Simulation summary

We ran r2SCAN+rVV10 on defect chalcopyrite mercury indium selenide and found that its bulk elastic modulus is 34 GPa.
When Nd3Ni2Al5 (Immm) is calculated with r2SCAN, the bulk elastic modulus is 67 GPa.
We ran r2SCAN+rVV10 on AgAlSnTe4 (I-4) and found that its bulk elastic modulus is 30 GPa.
We ran r2SCAN on Ba4MgSi2N6 (Fddd) and found that its bulk elastic modulus is 81 GPa.